First-principles data

Q: What does r2SCAN+rVV10 give for YScC (P3m1)?
A: The g(EF) is 0.49 per eV per atom.

Task: estimate the DFT-r2SCAN result for intermetallic CrNi₅ (Amm2).
Answer: g(EF) 1.31 per eV per atom

Q: What does DFT-r2SCAN give for intermetallic Y₂MgCo₉ (R3m)?
A: The g(EF) is 0.66 per eV per atom.

Q: What does DFT-r2SCAN give for vanadium iron antimonide (VFeSb) (P-3m1)?
A: The g(EF) is 0.28 per eV per atom.

Task: estimate the DFT-r2SCAN result for intermetallic HfRuRhSn (I-4m2).
Answer: g(EF) 0.26 per eV per atom

Task: estimate the DFT-r2SCAN result for intermetallic TiV₆Sn₆ (P6/mmm).
Answer: g(EF) 0.39 per eV per atom

Task: estimate the DFT-r2SCAN result for Hf₂FeCoIr₂In₂ (P-4m2).
Answer: g(EF) 0.30 per eV per atom

Task: estimate the DFT-r2SCAN result for CrMnRuSi (I-4m2).
Answer: g(EF) 0.44 per eV per atom

Task: estimate the r2SCAN+rVV10 result for nickel iron selenide (Ni₂FeSe₆) (C2/m).
Answer: g(EF) 0.28 per eV per atom

Q: What does DFT-r2SCAN give for U₂N₂Te (I4/mmm)?
A: The g(EF) is 0.42 per eV per atom.

Task: estimate the DFT-r2SCAN result for chromium antimonide (CrSb₂) (P-1).
Answer: g(EF) 0.17 per eV per atom

Q: What does DFT-r2SCAN give for intermetallic CrFeRuGa (Imm2)?
A: The g(EF) is 0.70 per eV per atom.

Q: What does r2SCAN+rVV10 give for Ca4C3S (R3m)?
A: The g(EF) is 0.054 per eV per atom.

Q: What does DFT-r2SCAN give for intermetallic Sc₄MnZn (P-1)?
A: The g(EF) is 0.90 per eV per atom.

Task: estimate the DFT-r2SCAN result for CrCo (Pm-3m).
Answer: g(EF) 0.60 per eV per atom

Q: What does DFT-r2SCAN give for La3Ge2 (P4/mbm)?
A: The g(EF) is 0.54 per eV per atom.